Simulation summary

We ran ωB97M-V/SMD//B3LYP-D4 on the aqueous cleavage of the Sn-O bond of Sn(OH)2F-OSn(OH)3 (a cluster model of SnO2) by HF (3 further explicit waters, etchant at 1 mol/L, a path on which the metal first binds the new group) (remark: this method missed its lab check; no saddle was found, so a constrained structure stands in for it; includes the metal's uptake of water; the metal may hold too few waters; forms with a further bridge, which can be much lower, were left out) and found that its Gibbs energy of the second transition state relative to the separated reactants (Sn-O breaks, 25 °C) is -57.5 kJ/mol.
We ran B2GP-PLYP-D3(BJ)//ωB97X-D3(BJ) on the gas-phase dissociation nBuOH → CH2CH2OH + C2H5 (parent molecule: 1-butanol) (remark: not checked against measurements) and found that its bond dissociation energy at 0 K is 3.63 eV.
We ran r²SCAN on a Ga atom (bonded to 4 O; 3.39 Å from the defect) at an O vacancy (charge +2; the missing O was bonded to 1 In and 2 Zn; nearest metals In at 2.3 Å, Zn at 2.5 Å, Zn at 2.8 Å, Ga at 3.2 Å and Ga at 3.4 Å) in InGaZnO₄ (amorphous, low density, 4.75 g/cm³) (remark: not checked against measurements; a learned potential made the glass; without the cell's charged background, about 0.2 eV higher per unit of positive charge; with the core hole its sign may differ) and found that its initial-state Ga 1s binding-energy shift (relative to its element's mean in the defect-free film) is 0.69 eV and its initial-state Ga 1s binding-energy shift (relative to the same atom without the defect) is 0.91 eV.
When gaseous Nb(NtBu)F⁺ (doublet, cation of: (tert-butylimido)fluoroniobium) is calculated with ωB97X-D3(BJ), the Hirshfeld charge on the Nb atom is 1.15 e, the Hirshfeld charge on the tert-butylimido ligand is 0.05 e, the Hirshfeld charge on the F atom is -0.20 e, the Hirshfeld spin population on the Nb atom is 1.02, the Hirshfeld spin population on the tert-butylimido ligand is -0.03 and the Hirshfeld spin population on the F atom is 0.01.
When a free pair of neutral sulfur and tantalum atoms (lowest state found, impact parameter b = 0, vs. Ecm) is calculated with scalar-relativistic PBE0 (remark: not checked against measurements), the distance of closest approach (at 1000 eV) is 0.577 Å and the distance of closest approach (at 3000 eV) is 0.4082 Å.
When an inhibitor layer of pivalic acid (bound by tBuCOOH + OH* → C5H9O2* + H2O) on amorphous Al2O3 with 7.2 OH per nm² (1.11 nm² cell, 0.9 molecules per nm²) is calculated with r²SCAN+rVV10 (remark: one patch of a glass that a learned potential made; the slab has a lower form), the mean length of the O-Al bonds to the surface is 2.04 Å, the mean Bader charge of a molecule's largest adsorbed fragment is -0.89 e and the change in the cell's dipole moment from the uninhibited surface (positive if its positive end points outward) is 0.41 e Å.
When an In atom (bonded to 4 O; to 5 O without the defect; 3.51 Å from the defect) at an O vacancy holding two H (charge 0; as two H on metals; the missing O was bonded to 2 In, 1 Ga and 1 Zn; nearest metals In at 1.6 Å, Ga at 1.8 Å, Zn at 2.7 Å, In at 3.3 Å and Ga at 3.8 Å) in In-Ga-Zn oxide (amorphous, 1:3:2 metal atomic ratio) is calculated with r²SCAN (remark: not checked against measurements; a learned potential made the glass; the structure isn't a minimum in HSE06; includes a lasting rearrangement of the glass; with the core hole its sign may differ), the initial-state In 1s binding-energy shift (relative to its element's mean in the defect-free film) is 0.33 eV and the initial-state In 1s binding-energy shift (relative to the same atom without the defect) is 0.01 eV.
We ran HSE06 (partly with r²SCAN force constants) + T-matrix and Boltzmann transport on F on Si's site in diamond cubic Si in Fd-3m (neutral, 1 unpaired electron, F relaxed off the site, like an interstitial beside a vacancy, 1e20 defects/cm³) (remark: the same calculation in r2SCAN missed its lab check; leaves out scattering by the defect's spin or reorientation; rough, as its spin state depends on the k-points; rough, as an atom is too loosely held to be harmonic) and found that its lattice thermal conductivity at 200 K is 67.8 W/(m K), its lattice thermal conductivity at 400 K is 41.5 W/(m K) and its lattice thermal conductivity at 600 K is 31.5 W/(m K).
When gaseous IrCp(NH3)⁺ (cation of: ammine(cyclopentadienyl)iridium) is calculated with ωB97M-V//ωB97X-D3(BJ), the ground-state spin multiplicity is 2.
We ran optB88-vdW//rev-vdW-DF2 on the reaction N2H4* → 2 NH2* on Mo(110) precovered with 1.1 PhEt per nm² (1.75 nm² cell, PhEt: ethylbenzene) (remark: the same calculation in rev-vdW-DF2 missed its lab check on clean surfaces' barriers) and found that its activation barrier from the adsorbed reactant is 0.25 eV and its reverse activation barrier from the separately adsorbed products is 3.02 eV.
We ran transition-state theory on PBEsol with r²SCAN+rVV10's prefactor on the Ru monomer on W(110) with a quarter of the first-layer atoms replaced by Zn (remark: not checked against measurements; the added element's arrangement is assumed) and found that its rate per path of hopping in the easiest direction (25 °C) is 1.4e-13 s⁻¹, its rate per path of hopping in the easiest direction (100 °C) is 1.6e-08 s⁻¹, its rate per path of hopping in the easiest direction (250 °C) is 0.0097 s⁻¹ and its rate per path of hopping in the easiest direction (400 °C) is 15 s⁻¹.
When substitutional niobium on the silicon site (NbSi) in α-quartz silica in P3₂21, No. 154 (lowest-energy configuration for each charge state) is calculated with DD-r²SCAN (remark: not checked against measurements), the relaxation volume (charge 0) is 16.3 Å³.
When oxygen vacancy in amorphous Ga–Zn–O (Ga:Zn = 1:5) (average over samples) is calculated with HISS (remark: a learned potential made the glass; not checked against measurements), the long-range migration barrier from the deepest site (charge +2) is 1.62 eV.
When HfCl4 adsorbed on bare β-Si3N4(0001) (coverage 0.67 per nm², intact) is calculated with ωB97M-V//r²SCAN+rVV10 (remark: not checked against measurements; partly dissociated, with a bond stretched by over 18%; the surface is metastable, as it has a lower form), the adsorption energy (negative if bound) is -6.16 eV.
We ran PBE0-D3(BJ)//ωB97X-D3(BJ) on the gas-phase ion-pair formation e⁻ + nHexNH2 → NH2CH2CH2CH2CH2⁺ (rearranged) + C2H5⁻ + e⁻ (parent molecule: hexylamine) (remark: not checked against measurements) and found that its thermochemical threshold energy at 0 K is 9.16 eV.
When tetragonal (P42/nmc) ZrO2 with Al on 18.8% of the cation sites and compensating vacancies on 4.69% of the O sites (stress-free, one quasi-random Zr26Al6O61 cell) is calculated with LDA (remark: the same calculation in r2SCAN+rVV10 missed its lab check; the polar phase is strongly distorted; the tetragonal cell is distorted, and is tetragonal only on average), the energy relative to the polar Pca21 phase is -89.0 meV per formula unit.